At the DFT-LDA level, the Ti2CrN3 (1 1 0) surface (I4/mmm, No. 139) (4.2 Å thin film) shows a density of states within about 0.2 eV of the Fermi level of 0.430 states/eV per atom, a spin polarisation near the Fermi level of -1.78 % and a largest spin moment on one atom of 2.457 μB. At the PW91 level, the (110) surface of Nb (Im-3m) (4.7 Å film) shows a density of states within about 0.2 eV of the Fermi level of 1.410 states/eV per atom. At the GGA-PBEsol level, the tetragonal BaFe2As2 (1 0 1) surface (I4/mmm, No. 139) (3.7 Å thin film) shows a density of states within about 0.2 eV of the Fermi level of 0.756 states/eV per atom, a spin polarisation near the Fermi level of -50.13 % and a largest spin moment on one atom of 2.127 μB. According to GGA-PBEsol, a (1 1 0) slab of wilkmanite (Ni3Se4) (3.5 Å thin film) (remark: doubtful) has a density of states within about 0.2 eV of the Fermi level of 0.660 states/eV per atom. According to SCAN, Al2PbGeI2 (P3m1, No. 156) has a density of states within about 0.2 eV of the Fermi level of 0.267 states/eV per atom. According to GGA-PBEsol, the CdZnO2 (1 1 0) surface (P4/mmm, No. 123) (4.5 Å thin film) has a density of states within about 0.2 eV of the Fermi level of 0.057 states/eV per atom. According to DFT-LDA, InGaSbAs (P3m1, No. 156) has a density of states within about 0.2 eV of the Fermi level of 0.124 states/eV per atom. According to GGA-PBEsol, the TaMoCN (11-20) surface (P-6m2, No. 187) (7.2 Å thin film) has a density of states within about 0.2 eV of the Fermi level of 0.361 states/eV per atom. At the GGA-PBEsol level, the TiHfCN (11-20) surface (R3m, No. 160) (7.9 Å thin film) shows a density of states within about 0.2 eV of the Fermi level of 0.284 states/eV per atom. At the GGA-PBEsol level, the (0001) surface of TaSi (P63/mmc) (19.7 Å film) (remark: doubtful) shows a density of states within about 0.2 eV of the Fermi level of 0.561 states/eV per atom. At the PBE+D3(BJ) level, the AuLiGa (1 1 0) surface (F-43m, No. 216) (6.4 Å thin film) (remark: doubtful) shows a density of states within about 0.2 eV of the Fermi level of 0.357 states/eV per atom. According to GGA-PBEsol, the ε-FeSi-type NiSi (0 0 1) surface (9.0 Å thin film) has a density of states within about 0.2 eV of the Fermi level of 0.339 states/eV per atom. At the RPBE level, rock-salt ZrN shows a density of states within about 0.2 eV of the Fermi level of 0.341 states/eV per atom and a mean Fermi velocity of 10.06 10⁵ m/s. According to GGA-PBEsol, LaH3 (Fm-3m, No. 225) (remark: doubtful) has a density of states within about 0.2 eV of the Fermi level of 0.036 states/eV per atom. According to r²SCAN, the HfTi5N6 (1 0 0) surface (C2/m, No. 12) (19.4 Å thin film) has a density of states within about 0.2 eV of the Fermi level of 0.423 states/eV per atom. At the WC level, the K (0 0 1) surface (Im-3m, No. 229) (5.2 Å thin film) (remark: doubtful) shows a density of states within about 0.2 eV of the Fermi level of 0.881 states/eV per atom. At the DFT-LDA level, the hexagonal VSi2 (0001) surface (6.3 Å thin film) shows a density of states within about 0.2 eV of the Fermi level of 0.938 states/eV per atom, a spin polarisation near the Fermi level of -7.14 % and a largest spin moment on one atom of 0.762 μB. According to revPBE, LiAg2Ga (Fm-3m, No. 225) has a density of states within about 0.2 eV of the Fermi level of 0.279 states/eV per atom and a mean Fermi velocity of 11.92 10⁵ m/s. At the GGA-PBE level, an atomically thin sheet of CdGeSe3 (R3m, No. 160) (thickness of 3 layers) shows a density of states within about 0.2 eV of the Fermi level of 0.607 states/eV per atom. According to r2SCAN+D3(BJ), AlBAsSb (R3m, No. 160) has a density of states within about 0.2 eV of the Fermi level of 0.161 states/eV per atom and a mean Fermi velocity of 3.910 10⁵ m/s. At the GGA-PBE level, Mn3Ir (P6_3/mmc, No. 194) shows a density of states within about 0.2 eV of the Fermi level of 1.103 states/eV per atom. At the GGA-PBEsol level, the LiFeAs (1 0 0) surface (P4/nmm, No. 129) (5.6 Å thin film) (remark: doubtful) shows a density of states within about 0.2 eV of the Fermi level of 1.089 states/eV per atom. According to GGA-PBE, the Hf2S (10-10) surface (P6_3/mmc, No. 194) (11.7 Å thin film) has a density of states within about 0.2 eV of the Fermi level of 0.744 states/eV per atom. According to GGA-PBE, the Hf2ZrMoPb2 (0 0 1) surface (Immm, No. 71) (22.7 Å thin film) has a density of states within about 0.2 eV of the Fermi level of 0.558 states/eV per atom.